DFT results

With r2SCAN, we obtain for the Mn-Mn pair (Mn on Cu's site) in CuAl2 (space group I4/mcm) (θ phase structure, 96-site supercell) (remark: not checked against measurements; the functionals find different magnetic states; only an order of magnitude, with no vibrational entropy) a log10 of the equilibrium pairing constant (the pairs' concentration over the product of the lone atoms', all per host atom, in dilute solution at 100 °C) of 3.3 and a log10 of the equilibrium pairing constant (the pairs' concentration over the product of the lone atoms', all per host atom, in dilute solution at 400 °C) of 2.1. With r2SCAN+rVV10//rev-vdW-DF2, we obtain for the reaction H2* + O* → OH* + H* on Si-terminated Mo3Si(110) precovered with 14.8 Si per nm² (1.35 nm² cell) (remark: not checked against measurements; the surface itself rearranges; the layer has a lower arrangement that the search missed) a reaction energy (each species adsorbed separately) of 0.62 eV. Calculations on an O atom (neighbours Ga at 1.82 Å (which has 4 O), Ga at 1.85 Å (4 O), In at 2.16 Å (6 O); 3.89 Å from the defect) at an O vacancy (charge +2; the missing O was bonded to 1 In and 2 Ga; nearest metals Ga at 2.1 Å, Ga at 2.2 Å, In at 2.9 Å, In at 3.3 Å and Ga at 3.4 Å) in amorphous In-Ga oxide (In:Ga = 1:2) (1 eV broadening, energy scale calibrated to ZnO's measured peak) with LAK with a full core hole on r2SCAN geometries (remark: such values missed their lab check; a learned potential made the glass) yield an onset of the O K-edge absorption (where the cross-section reaches 0.25 Mb) of 532.55 eV, a centroid of the O K-edge absorption (over 528 to 548 eV) of 538.70 eV, a peak energy of the O K-edge absorption (1st of 4 peaks) of 534.3 eV, a peak energy of the O K-edge absorption (2nd of 4 peaks) of 536.6 eV, a peak energy of the O K-edge absorption (3rd of 4 peaks) of 539.1 eV and a peak energy of the O K-edge absorption (4th of 4 peaks) of 540.7 eV. Calculations on an O atom (bonded to 1 Ga and 3 Zn; 3.34 Å from the defect) at an O vacancy holding one H (charge -1; as H on metal; the missing O was bonded to 3 Ga; nearest metals Ga at 1.5 Å, Ga at 1.9 Å, Ga at 2.0 Å, Zn at 2.5 Å and Zn at 3.4 Å) in amorphous ternary oxide containing gallium and zinc in a mole ratio of 1 to 2 with HSE06 on r2SCAN geometries (remark: such values missed their lab check; a learned potential made the glass; it may ionize in a larger cell; metals trap two of the electrons, and in HSE06 such forms are almost never as stable as charge +1) yield a quadrupole coupling C_Q of ¹⁷O of 3.12 MHz. With HSE06 on r2SCAN geometries, we obtain for an O atom (bonded to 4 In; 2.78 Å from the defect) at an O vacancy (charge +2; the missing O was bonded to 4 In; nearest metals In at 2.1 Å, In at 2.3 Å, In at 2.6 Å, In at 2.7 Å and In at 3.3 Å) in amorphous In2O3 (remark: such values missed their lab check; a learned potential made the glass) a quadrupole coupling C_Q of ¹⁷O of 3.27 MHz. Calculations on an O atom (bonded to 4 In; 3.99 Å from the defect) at an O vacancy with one H 2.2 Å away (charge -1; as H on metal; the missing O was bonded to 1 In, 1 Ga and 2 Zn; the metals nearest to the vacant site are Zn at 1.4 Å, Ga at 1.5 Å, Zn at 2.0 Å, In at 2.4 Å and Zn at 3.4 Å) in a-InGaZnO (In:Ga:Zn = 4:2:3) with HSE06 on r2SCAN geometries (remark: such values missed their lab check; a learned potential made the glass; it may ionize in a larger cell; metals trap two of the electrons, and in HSE06 such forms are almost never as stable as charge +1) yield a quadrupole coupling C_Q of ¹⁷O of 2.35 MHz. Calculations on the Ti-La pair (Ti<sub>Hf</sub>–La<sub>Hf</sub>) in ordered Hf<sub>0.5</sub>Zr<sub>0.5</sub>O<sub>2</sub> (space group Pc) (polar orthorhombic phase, Hf and Zr in alternate (001) planes, charge 0, spin 1/2, about C1 symmetry, nucleus: Zr with 7 O at 2.03 to 2.29 Å, 2.26 Å from the atom with the most spin) with DD-PBE0 on HSE06 geometries (remark: a lower, rearranged state exists) yield a net spin on the atom (in its Voronoi cell) of -0.005 electrons. With RPBE//rev-vdW-DF2, we obtain for decomposition of surface-bound Rh(cyclo-CCH<sub>2</sub>CH<sub>2</sub>CHCHCH<sub>2</sub>CH<sub>2</sub>CH) to adsorbed Rh and adsorbed cyclo-CCH<sub>2</sub>CH<sub>2</sub>CHCHCH<sub>2</sub>CH<sub>2</sub>CH on rhodium (100) (remark: this method puts whole depositions too far uphill) a reaction energy (each species adsorbed separately) of 0.47 eV. With r2SCAN+rVV10, we obtain for the etch step (*Ge)2(*SiH)Ge• + CH3F(g) → (*Ge)2(*SiH)GeF + CH3(g) (the dangling bond taking F from CH3F) on H-terminated Si<sub>0.5</sub>Ge<sub>0.5</sub>(100)-(2×1) with one H per dimer atom (1.22 nm² cell) (remark: one random arrangement of the alloy) a length of the new Ge-F bond in the product of 1.77 Å. Calculations on the band of the rock of NH2 bonded to Si (mixed with the twist of NH2 bonded to Hf and Si; the higher in wavenumber of 2 such; one mode per cell) at the reacting site after the step N-H* + N-Hf(NH2)3* → (N)2Hf(NH2)2* + NH3 (earlier: HfCl4 binds at N-H and loses Cl as HCl, then NH3 replaces the grafted group's Cl with NH2, releasing HCl (three times)) on β-Si<sub>3</sub>N<sub>4</sub>(0001) with 6.0 NH<sub>2</sub>/nm² and 6.0 NH/nm² (1.5 nm² cell) with r2SCAN+rVV10 (remark: not checked against measurements; the product may have lower forms) yield an infrared intensity (per cell, field normal to the surface) of 0.5 km/mol. Calculations on W on Si's site near the interface of pseudomorphic Si0.75Ge0.25 on Si(001) (2.0 Å into the Si from interface 1, at a site bonded to 4 Si) with TASK (remark: one site in one model; shallow levels aren't counted) yield a stable charge with the Fermi level at the VBM of Si0.75Ge0.25 of 0.00 e and a stable charge with the Fermi level at the CBM of Si0.75Ge0.25 of -1 e. Calculations on interstitial H atom in the vicinity of the a-La<sub>2</sub>O<sub>3</sub>/a-SiO<sub>2</sub> interface (3.5 Å into the amorphous SiO2 from interface 2, bonded to 1 O at charge +1, bonded to 1 Si at charge -1) with HSE06 (remark: one site in one model; one charge is only metastable; includes a wider rearrangement of the stack; this method missed its lab check; includes rebonding) yield a mass-weighted displacement ΔQ between the charge states (+1/0) of 21.0 amu^½ Å. Calculations on I-substituted SnO<sub>2</sub> (P42/mnm, O-site dopant fraction x = 3.12%, N_I = 1.7×10²¹ cm⁻³) (periodic array of neutral dopants, at the undoped r2SCAN lattice, site symmetry m, no spin-orbit coupling) with LAK on r2SCAN geometries (remark: not checked against measurements; the host is distorted throughout the cell; another form is close in energy, and other methods may prefer it) yield a shift on doping of the lowest level into which the valence band edge splits of -0.224 eV, a spectral weight of the lowest level into which the valence band edge splits of 65 %, a shift on doping of the second-lowest level into which the valence band edge splits of 0.320 eV and a spectral weight of the second-lowest level into which the valence band edge splits of 13 %. With r2SCAN+rVV10, we obtain for a single Co adatom at a B step (with a triangular microfacet) of Mg(0001) (remark: the adatom is metastable, as it's lower once it enters or rearranges the surface) an energy at the step's foot relative to the terrace of -0.846 eV. Calculations on the reaction Ir(CH2CHCHCH2)(Cp)* + O* → Ir(CH2CHCHCH2)* + cyclo[CH(O)CHCHCHCH]* on Ir(211) with r2SCAN+rVV10//rev-vdW-DF2 (remark: the same calculation in rev-vdW-DF2 missed its lab check; the path may rise further; a lower minimum lies just before the saddle; only an estimate, as no saddle converged) yield an activation barrier from the separately adsorbed reactants of 2.40 eV. Calculations on a Zn atom (bonded to 4 O; to 5 O without the defect; 2.48 Å from the defect) at interstitial H (charge +1; as a hydroxyl; nearest metals Zn at 2.5 Å, Ga at 2.5 Å, Zn at 2.5 Å, Zn at 2.6 Å and Ga at 2.8 Å) in amorphous Ga-Zn oxide (Ga:Zn = 1:1) with r2SCAN (remark: not checked against measurements; a learned potential made the glass; includes a lasting rearrangement of the glass; without the cell's charged background, about 0.2 eV higher per unit of positive charge; with the core hole its sign may differ) yield an initial-state Zn 1s binding-energy shift (relative to its element's mean in the defect-free film) of 0.27 eV and an initial-state Zn 1s binding-energy shift (relative to the same atom without the defect) of 0.24 eV.